First-principles data

[PET-OMat-S (machine-learned potential)] lutetium iron silicide LuFeSi (P-62m): arithmetic mean of the Voigt and Reuss shear moduli = 58.09 GPa, polycrystalline Young's modulus (Hill) = 148.9 GPa, ΔE relative to Pnma = 72.17 meV per atom, Poisson's ratio from the Hill-averaged bulk and shear moduli = 0.281, longitudinal acoustic velocity (polycrystalline average) = 4.714 km/s, polycrystalline shear wave velocity = 2.600 km/s
[rigid-ion Morse (force field)] barium strontium tin oxide Ba2SrSn3O9 (Cmmm): arithmetic mean of the Voigt and Reuss shear moduli = 91.73 GPa, polycrystalline Young's modulus (Hill) = 229.7 GPa, Poisson's ratio from the Hill-averaged bulk and shear moduli = 0.252, longitudinal acoustic velocity (polycrystalline average) = 6.333 km/s, polycrystalline shear wave velocity = 3.648 km/s, Debye temperature from elastic constants = 502.2 K
[SevenNet-0+D3(BJ) (machine-learned potential)] Cs2BaZn2Se4 (C2/m): arithmetic mean of the Voigt and Reuss shear moduli = 10.80 GPa, polycrystalline Young's modulus (Hill) = 27.44 GPa, Poisson's ratio from the Hill-averaged bulk and shear moduli = 0.271, longitudinal acoustic velocity (polycrystalline average) = 2.662 km/s, polycrystalline shear wave velocity = 1.493 km/s, Debye temperature from elastic constants = 155.2 K
[r²SCAN+D3(BJ)] C16H22S8 (P-1): arithmetic mean of the Voigt and Reuss shear moduli = 4.00 GPa, polycrystalline Young's modulus (Hill) = 10.54 GPa, Poisson's ratio from the Hill-averaged bulk and shear moduli = 0.317
[DFT (r2SCAN)] Sc-Rh compound ScRh (P4/mmm): arithmetic mean of the Voigt and Reuss shear moduli = 61.46 GPa, polycrystalline Young's modulus (Hill) = 162.2 GPa, elastic constant C11 = 242.5 GPa, elastic constant C12 = 101.8 GPa, elastic constant C13 = 106.4 GPa, elastic constant C33 = 236.4 GPa
[MACE-MPA-0 (machine-learned potential)] Cd-Al compound CdAl7 (Fm-3m): arithmetic mean of the Voigt and Reuss shear moduli = 23.54 GPa, polycrystalline Young's modulus (Hill) = 64.29 GPa, elastic constant C11 = 113.5 GPa, elastic constant C12 = 62.50 GPa, elastic constant C44 = 22.34 GPa, Poisson's ratio from the Hill-averaged bulk and shear moduli = 0.365
[SOGGA11] barium uranium manganese oxide Ba2UMnO6 (Fm-3m) (remark: doubtful: the cell is unstable against strain in DFT): arithmetic mean of the Voigt and Reuss shear moduli = 37.49 GPa, polycrystalline Young's modulus (Hill) = 96.27 GPa, elastic constant C11 = 109.9 GPa, elastic constant C12 = 56.35 GPa, elastic constant C44 = 46.99 GPa, Poisson's ratio from the Hill-averaged bulk and shear moduli = 0.284
[MACE-MPA-0 (machine-learned potential)] Zr-Rh-Fe-Ni compound Zr2Rh4FeNi (Cmmm): arithmetic mean of the Voigt and Reuss shear moduli = 77.08 GPa, polycrystalline Young's modulus (Hill) = 203.2 GPa, Poisson's ratio from the Hill-averaged bulk and shear moduli = 0.318, longitudinal acoustic velocity (polycrystalline average) = 5.485 km/s, polycrystalline shear wave velocity = 2.831 km/s, Debye temperature from elastic constants = 380.2 K
[DFT (r2SCAN)] diamond-cubic Ge (Fd-3m): arithmetic mean of the Voigt and Reuss shear moduli = 54.09 GPa, polycrystalline Young's modulus (Hill) = 129.4 GPa, elastic constant C11 = 125.3 GPa, elastic constant C12 = 43.83 GPa, elastic constant C44 = 65.40 GPa; vs experimental value: shear modulus 52 GPa (300 K, sqrt(C44(C11-C12)/2) from single-crystal constants), Young's modulus 133 GPa (single crystal, 298 K, whisker, along its axis), C11 124 GPa (diamond, 298 K, ultrasound), C12 48.3 GPa (single crystal, 298 K), C44 67.1 GPa (single crystal, 298 K)
[MACE-MPA-0 (machine-learned potential)] rubidium scandium ruthenium oxide Rb2ScRuO6 (Fm-3m): arithmetic mean of the Voigt and Reuss shear moduli = 66.58 GPa, polycrystalline Young's modulus (Hill) = 169.4 GPa, elastic constant C11 = 216.8 GPa, elastic constant C12 = 77.25 GPa, elastic constant C44 = 64.52 GPa, Poisson's ratio from the Hill-averaged bulk and shear moduli = 0.272
[PET-OMat-S (machine-learned potential)] V5AlC2 (Immm): arithmetic mean of the Voigt and Reuss shear moduli = 78.47 GPa, polycrystalline Young's modulus (Hill) = 207.5 GPa, Poisson's ratio from the Hill-averaged bulk and shear moduli = 0.322, longitudinal acoustic velocity (polycrystalline average) = 7.396 km/s, polycrystalline shear wave velocity = 3.789 km/s, Debye temperature from elastic constants = 558.1 K
[PET-MAD-S 1.6 (machine-learned potential)] cadmium lead sulfide Cd3PbS4 (Pm-3m): arithmetic mean of the Voigt and Reuss shear moduli = 31.82 GPa, polycrystalline Young's modulus (Hill) = 82.22 GPa, elastic constant C11 = 120.2 GPa, elastic constant C12 = 38.62 GPa, elastic constant C44 = 26.92 GPa, Poisson's ratio from the Hill-averaged bulk and shear moduli = 0.292
[Stillinger-Weber (force field)] Hg2Cd4S2Te3Se (Cm): arithmetic mean of the Voigt and Reuss shear moduli = 22.45 GPa, polycrystalline Young's modulus (Hill) = 58.33 GPa, Poisson's ratio from the Hill-averaged bulk and shear moduli = 0.299, longitudinal acoustic velocity (polycrystalline average) = 3.493 km/s, polycrystalline shear wave velocity = 1.870 km/s, Debye temperature from elastic constants = 200.8 K
[DFT (LDA)] lead sulfide PbS2 (P42/nmc) (remark: doubtful: it relaxed to a cell whose proportions differ from the given one's by over 8%): arithmetic mean of the Voigt and Reuss shear moduli = 13.16 GPa, polycrystalline Young's modulus (Hill) = 35.83 GPa, elastic constant C11 = 79.94 GPa, elastic constant C12 = 29.78 GPa, elastic constant C13 = 38.61 GPa, elastic constant C33 = 40.34 GPa
[DFT-PBEsol] zinc yttrium tin nitride ZnY2SnN4 (I-42m): arithmetic mean of the Voigt and Reuss shear moduli = 31.00 GPa, polycrystalline Young's modulus (Hill) = 85.76 GPa, elastic constant C11 = 149.3 GPa, elastic constant C12 = 114.0 GPa, elastic constant C13 = 108.4 GPa
[PET-MAD-S 1.6 (machine-learned potential)] barium magnesium fluoride Ba2MgF6 (I4/mmm): arithmetic mean of the Voigt and Reuss shear moduli = 38.50 GPa, polycrystalline Young's modulus (Hill) = 97.06 GPa, elastic constant C11 = 138.6 GPa, elastic constant C12 = 32.44 GPa, elastic constant C13 = 42.95 GPa, elastic constant C33 = 98.44 GPa
[SevenNet-0 (machine-learned potential)] Lu-Mo-Fe compound LuMoFe (Imma): arithmetic mean of the Voigt and Reuss shear moduli = 29.80 GPa, polycrystalline Young's modulus (Hill) = 82.76 GPa, Poisson's ratio from the Hill-averaged bulk and shear moduli = 0.389, longitudinal acoustic velocity (polycrystalline average) = 3.989 km/s, polycrystalline shear wave velocity = 1.703 km/s, Debye temperature from elastic constants = 220.3 K
[PET-MAD-S 1.6 (machine-learned potential)] K5HBr4 (R-3m): arithmetic mean of the Voigt and Reuss shear moduli = 8.65 GPa, polycrystalline Young's modulus (Hill) = 21.57 GPa, elastic constant C11 = 24.03 GPa, elastic constant C12 = 8.22 GPa, elastic constant C13 = 10.03 GPa, elastic constant C33 = 22.91 GPa
[MACE-MPA-0 (machine-learned potential)] Na2ZrSO6 (R-3): arithmetic mean of the Voigt and Reuss shear moduli = 83.60 GPa, polycrystalline Young's modulus (Hill) = 213.6 GPa, elastic constant C11 = 278.2 GPa, elastic constant C12 = 109.8 GPa, elastic constant C13 = 100.5 GPa, elastic constant C33 = 263.7 GPa
[DFT-PBEsol] thallium lithium gallium fluoride Tl2LiGaF6 (Fm-3m): arithmetic mean of the Voigt and Reuss shear moduli = 13.90 GPa, polycrystalline Young's modulus (Hill) = 38.27 GPa, elastic constant C11 = 56.21 GPa, elastic constant C12 = 49.26 GPa, elastic constant C44 = 31.59 GPa
[MACE-MPA-0 (machine-learned potential)] Ag3POTe3 (Cm): arithmetic mean of the Voigt and Reuss shear moduli = 8.65 GPa, polycrystalline Young's modulus (Hill) = 23.38 GPa, Poisson's ratio from the Hill-averaged bulk and shear moduli = 0.351, longitudinal acoustic velocity (polycrystalline average) = 2.578 km/s, polycrystalline shear wave velocity = 1.236 km/s, Debye temperature from elastic constants = 136.9 K
[MACE-MPA-0 (machine-learned potential)] Y4PSe2Te (P2/m): arithmetic mean of the Voigt and Reuss shear moduli = 39.09 GPa, polycrystalline Young's modulus (Hill) = 98.83 GPa, Poisson's ratio from the Hill-averaged bulk and shear moduli = 0.264, longitudinal acoustic velocity (polycrystalline average) = 4.694 km/s, polycrystalline shear wave velocity = 2.657 km/s, Debye temperature from elastic constants = 300.1 K
[DFT-PBEsol] nickel molybdenum fluoride NiMoF6 (R-3): arithmetic mean of the Voigt and Reuss shear moduli = 27.06 GPa, polycrystalline Young's modulus (Hill) = 63.33 GPa, elastic constant C11 = 56.69 GPa, elastic constant C12 = -0.27 GPa, elastic constant C13 = 29.94 GPa, elastic constant C33 = 90.11 GPa
[DFT (LDA)] titanium manganese iridium germanide TiMnIrGe (F-43m): arithmetic mean of the Voigt and Reuss shear moduli = 109.0 GPa, polycrystalline Young's modulus (Hill) = 286.8 GPa, elastic constant C11 = 414.8 GPa, elastic constant C12 = 182.3 GPa, elastic constant C44 = 104.3 GPa, Poisson's ratio from the Hill-averaged bulk and shear moduli = 0.316
[PET-OMat-S (machine-learned potential)] VCo2Sn (Fm-3m): arithmetic mean of the Voigt and Reuss shear moduli = 59.50 GPa, polycrystalline Young's modulus (Hill) = 159.9 GPa, elastic constant C11 = 213.3 GPa, elastic constant C12 = 149.7 GPa, elastic constant C44 = 90.36 GPa, Poisson's ratio from the Hill-averaged bulk and shear moduli = 0.344
[MACE-MPA-0 (machine-learned potential)] HfRuFeGe (F-43m): arithmetic mean of the Voigt and Reuss shear moduli = 93.70 GPa, polycrystalline Young's modulus (Hill) = 245.7 GPa, elastic constant C11 = 337.8 GPa, elastic constant C12 = 156.5 GPa, elastic constant C44 = 95.78 GPa, Poisson's ratio from the Hill-averaged bulk and shear moduli = 0.311
[PET-OMat-S (machine-learned potential)] iron platinum nickel silicide Fe2Pt5Ni2Si (P4/mmm): arithmetic mean of the Voigt and Reuss shear moduli = 57.20 GPa, polycrystalline Young's modulus (Hill) = 156.3 GPa, elastic constant C11 = 307.5 GPa, elastic constant C12 = 114.6 GPa, elastic constant C13 = 164.0 GPa, elastic constant C33 = 250.0 GPa
[DFT-PBEsol] Cd2STe (Pmc21): arithmetic mean of the Voigt and Reuss shear moduli = 14.76 GPa, polycrystalline Young's modulus (Hill) = 40.30 GPa, Poisson's ratio from the Hill-averaged bulk and shear moduli = 0.366, longitudinal acoustic velocity (polycrystalline average) = 3.570 km/s, polycrystalline shear wave velocity = 1.643 km/s
[MACE-MPA-0 (machine-learned potential)] lanthanum palladium silicide LaPd4Si (Cmmm): arithmetic mean of the Voigt and Reuss shear moduli = 39.01 GPa, polycrystalline Young's modulus (Hill) = 106.1 GPa, Poisson's ratio from the Hill-averaged bulk and shear moduli = 0.360, longitudinal acoustic velocity (polycrystalline average) = 4.431 km/s, polycrystalline shear wave velocity = 2.075 km/s, Debye temperature from elastic constants = 264.9 K
[DFT-PBEsol] lithium niobium oxide Li3NbO4 (I-42m), constrained to the Li3VO4 lattice: arithmetic mean of the Voigt and Reuss shear moduli = 30.12 GPa, polycrystalline Young's modulus (Hill) = 81.02 GPa, elastic constant C11 = 108.6 GPa, elastic constant C12 = 77.91 GPa, elastic constant C13 = 78.07 GPa
[DFT (r2SCAN)] cesium magnesium phosphide CsMgP (P4/nmm): arithmetic mean of the Voigt and Reuss shear moduli = 18.37 GPa, polycrystalline Young's modulus (Hill) = 43.26 GPa, elastic constant C11 = 68.13 GPa, elastic constant C12 = 8.29 GPa, elastic constant C13 = 13.19 GPa
[DFT-PBEsol] Bi2S2Se (Immm): arithmetic mean of the Voigt and Reuss shear moduli = 12.59 GPa, polycrystalline Young's modulus (Hill) = 34.17 GPa, Poisson's ratio from the Hill-averaged bulk and shear moduli = 0.356, longitudinal acoustic velocity (polycrystalline average) = 2.988 km/s, polycrystalline shear wave velocity = 1.411 km/s